Calculated properties

We ran r2SCAN on K3SbO4 (space group P2/c) and found that its formation energy is -1.70 eV/atom.
When ZnAu3Na2 (space group R-3m) is calculated with r2SCAN+rVV10, the formation energy is -0.35 eV/atom.
We ran PBEsol on La3Zn2Sn2 (space group Immm) and found that its formation energy is -0.62 eV/atom.
When YBaLiO3 (space group Cmcm) is calculated with r2SCAN+rVV10, the formation energy is -3.12 eV/atom.
When Ti63Ca (space group Fmm2) is calculated with r2SCAN, the formation energy is 0.05 eV/atom.
We ran vdW-DF-cx on NbTa2S6 (space group P-31m) and found that its formation energy is -1.11 eV/atom.
When Hf3K2Se6 (space group P-31m) is calculated with r2SCAN, the formation energy is -1.55 eV/atom.
When AlFeV6 (space group Pm-3) is calculated with r2SCAN, the formation energy is -0.14 eV/atom.
When AgSmO2 (space group R-3m) is calculated with r2SCAN, the formation energy is -2.38 eV/atom.
We ran r2SCAN on InAg5Ca (space group I-4m2) and found that its formation energy is -0.19 eV/atom.
We ran r2SCAN on Ag2Lu (space group I4/mmm) and found that its formation energy is -0.31 eV/atom.
We ran r2SCAN on AgMn4Ti5 (space group P4/mmm) and found that its formation energy is -0.10 eV/atom.
When InGe2SbTe5 (space group P3m1) is calculated with r2SCAN+rVV10, the formation energy is -0.15 eV/atom.
When orthorhombic AlKO2 is calculated with HSE06, the formation energy is -2.65 eV/atom. Measurements on it find a formation enthalpy of -1141 kJ/mol, or -2.956 eV/atom (298 K).
We ran r2SCAN on Al3BeIr4 (space group P4/mmm) and found that its formation energy is -0.96 eV/atom.
We ran r2SCAN on NbP (space group Fm-3m) (no spin) and found that its formation energy is -0.71 eV/atom.
When Mn2LiN3 (space group Cmc21) is calculated with r2SCAN, the formation energy is -0.43 eV/atom.
When IrSc16C8 (space group P-3m1) is calculated with r2SCAN, the formation energy is -0.57 eV/atom.
We ran r2SCAN on Hf8Y16N23F (space group Immm) (no spin) and found that its formation energy is -1.97 eV/atom.
When CdZr (space group P4/nmm) is calculated with r2SCAN, the formation energy is -0.14 eV/atom.
We ran HSE06+D3 on VIn16Sc15S48 (space group P1) and found that its formation energy is -1.39 eV/atom.
When Bi4O4Se3 (space group Amm2) is calculated with r2SCAN+rVV10, the formation energy is -0.96 eV/atom.
When monoclinic NbAlO4 (space group C2/m) is calculated with r2SCAN+rVV10, the formation energy is -3.14 eV/atom.
We ran LDA on orthorhombic IrSi and found that its formation energy is -0.73 eV/atom. In the lab, IrSi (Pnma) shows a formation enthalpy of -128 kJ/mol (298 K).
When Ta9Zr9C14 (space group C2/m) (no spin) is calculated with r2SCAN, the formation energy is -0.86 eV/atom.
When HfLiGe (space group P4/nmm) is calculated with r2SCAN, the formation energy is -0.58 eV/atom.
We ran r2SCAN+rVV10 on Sc4GeSe3 (space group I4/mmm) and found that its formation energy is -1.69 eV/atom.
We ran HSE06+D3 on HgAg2SiTe2Se2 (space group C2) and found that its formation energy is -0.21 eV/atom.
When B2S2O9 (space group C2) is calculated with r2SCAN+rVV10, the formation energy is -1.77 eV/atom.
When CdAg2SiTeSe3 (space group Cm) is calculated with HSE06, the formation energy is -0.41 eV/atom.
We ran r2SCAN on InY4Te3 (space group Cmmm) and found that its formation energy is -1.33 eV/atom.
When Ag8BiRh7S16 (space group Cm) is calculated with r2SCANh, the formation energy is -0.47 eV/atom.